DFT results

We ran r2SCAN meta-GGA on the 237Np Mössbauer spectrum of CuNpS3Sr in Cmcm and found that its isomer shift against NpAl2 (Np) is 24 mm/s. When MgZn6Zr in Amm2 is calculated with r2SCAN meta-GGA, the width of hyperbolic range is 0.00 eV and the mean interband ε2 from 800 to 2500 nm is 39. We ran r2SCAN+rVV10 on PtS2Se4Ta2 in C2/m and found that its unscreened plasma energy of free electrons is 2.07 eV, its least unscreened plasma energy over polarisations is 0.25 eV, its lowest plasmon is 21.02 eV, its sunlight absorbed by an opaque piece is 66 %, its daylight through a 10 nm film is 45 % and its width of hyperbolic range is 0.26 eV. We ran r2SCAN meta-GGA on GaIr2LaSi in I4mm and found that its plasma frequency is 4.37 eV, its rms Fermi velocity is 5.28 ×10⁵ m/s, its resistivity times mean free path is 15.5 ×10⁻¹⁶ Ω m², its lowest plasma frequency is 3.39 eV, its highest plasma frequency is 5.84 eV and its resistivity times mean free path along best axis is 9.11 ×10⁻¹⁶ Ω m². We ran r2SCAN meta-GGA on La3Pt5Si in Imma and found that its unscreened plasma energy of free electrons is 2.60 eV, its least unscreened plasma energy over polarisations is 2.26 eV, its lowest plasmon is 12.35 eV, its sunlight absorbed by an opaque piece is 45 %, its daylight through a 10 nm film is 24 % and its width of hyperbolic range is 0.00 eV. When Mo2Sb3 in C2/m is calculated with r2SCAN meta-GGA, the calculated band gap is 0.00 eV. When K3Cu3Ta2Se8 in C2/c is calculated with r2SCAN+rVV10 shifted to the HSE06 gap, the refractive index at 589 nm (nearly perpendicular to the ab plane) is 2.45, the refractive index at 589 nm (at 7° from a) is 2.59 and the refractive index at 589 nm (along b) is 2.65. We ran r2SCAN+rVV10 on Ba5Bi5In4 in P4nc and found that its bulk modulus is 34 GPa. When AuGeP in C2 is calculated with r2SCAN + spin-orbit coupling, the valence spin splitting is 93 meV and the conduction spin splitting is 80 meV. We ran r2SCAN meta-GGA on Fe2Sn3Ti3 in P-62m and found that its mean Bader basin volume (Ti) is 11.3 Å³, its mean Bader basin volume (Fe) is 16.6 Å³ and its mean Bader basin volume (Sn) is 23.5 Å³. We ran r2SCAN meta-GGA on CMn2ScSi2Y in Cm and found that its bulk modulus is 105 GPa. When Cu2Zn8Ga in C2/m is calculated with r2SCAN meta-GGA, the interband ε2 (0.5 eV) is 77, the interband ε2 (0.75 eV) is 51, the interband ε2 (1 eV) is 70, the interband ε2 (1.25 eV) is 63, the interband ε2 (1.5 eV) is 47 and the interband ε2 (2 eV) is 42.